anatase TiO2 with 1 Si for Ti in 8 formula units, (101) film at 0% biaxial strain, space group P-42m, the ideal anatase cell's axes by r2SCAN+rVV10 (remark: this method missed its lab check; r2SCAN+rVV10 missed a lab check of how strain shifts anatase's soft mode) => soft-mode frequency along a 273 cm-1, soft-mode frequency along b 273 cm-1, soft-mode frequency along c 240 cm-1, soft-mode share of the ionic permittivity along a 0.32, soft-mode share of the ionic permittivity along b 0.33, soft-mode share of the ionic permittivity along c 0.11
perovskite-type CaTiO3 in which lanthanum replaces 4 of the calcium atoms and gallium replaces 4 of the titanium atoms in 8 formula units, SQS, no configurational averaging, zero stress, space group: P1, pseudocubic axes: a ≤ b ≤ c by LDA (remark: the same calculation in r2SCAN+rVV10 missed its lab check; the perovskite cell's tilts and polarity may come from its cation order) => soft-mode frequency along a 211 cm-1, soft-mode frequency along b 99 cm-1, soft-mode frequency along c 230 cm-1, soft-mode share of the ionic permittivity along a 0.11, soft-mode share of the ionic permittivity along b 0.37, soft-mode share of the ionic permittivity along c 0.29